## 3R-copper indium oxide, Pt_In, on 1 of 7 sublattice sites
r2SCAN results
calculated widest gap near the Fermi level: 0.656 eV
calculated gap between filled and empty levels: 0.000 eV

## LaMnSbO6 in P312
HSE06 results
calculated widest gap near the Fermi level: 4.095 eV
calculated gap between filled and empty levels: 4.095 eV
largest spin moment on one atom: 2.761 μB

## Cu₂ZnSiS₂Te₂ in Fmm2, I_Te, on 1 of 8 sublattice sites
HSE06 results
calculated widest gap near the Fermi level: 0.496 eV
calculated gap between filled and empty levels: 0.000 eV

## rutile germanium(IV) oxide, Ta_Ge, on 1 of 16 sublattice sites
AM05 results
calculated widest gap near the Fermi level: 1.775 eV
calculated gap between filled and empty levels: 0.000 eV
lab value: undoped GeO2 (rutile, P42/mnm): band gap = 4.68 eV

## Sn₂HfF₈, neutral V_F (site 3 of 3) in a sheet, calculated in a cell of 33 atoms
HISS results
calculated widest gap near the Fermi level: 2.799 eV
calculated gap between filled and empty levels: 1.948 eV
net spin moment of the cell: 1 μB
largest spin moment on one atom: 0.133 μB

## tricopper nitride (Cu₃N) in Pm3̄m
HISS results
calculated widest gap near the Fermi level: 1.252 eV
calculated gap between filled and empty levels: 1.252 eV
lab value: optical gap = 1.92 eV (anti-ReO3, UV-vis absorption)

## CaSn4Se5 in Immm, Sb substituting for Sn (site 2 of 2), 1 in 12
HSE06 results
remark: doubtful: the k-points may have missed a band edge, or a crossing of bands
calculated widest gap near the Fermi level: 0.406 eV

## LaInF6 in Fm-3m, neutral La interstitial, 32-atom cell
HSE06 results
calculated widest gap near the Fermi level: 6.112 eV
calculated gap between filled and empty levels: 0.000 eV
net spin moment of the cell: 3 μB
largest spin moment on one atom: 0.181 μB